Calculated properties

When the (11-20) surface of RhCo3Ni2 (P3m1) (3.8 Å thin film) is calculated with HSE06, the DOS near EF (about ±0.2 eV) is 0.207 states/eV per atom, the spin polarization near the Fermi level is 26.57 % and the maximum site-projected spin moment is 2.204 Bohr magnetons.
When the (110) surface of HfZrRuRh (F-43m) (4.6 Å thin film) is calculated with PBEsol, the DOS near EF (about ±0.2 eV) is 0.752 states/eV per atom.
We ran PBEsol on the (100) surface of YMnFeSi2 (I-4m2) (7.7 Å thin film) and found that its DOS near EF (about ±0.2 eV) is 0.734 states/eV per atom, its spin polarization near the Fermi level is -25.45 % and its maximum site-projected spin moment is 2.694 Bohr magnetons.
We ran MGGAC on the (11-20) surface of MgYNi2Si2 (P-3m1) (4.0 Å thin film) and found that its DOS near EF (about ±0.2 eV) is 0.665 states/eV per atom.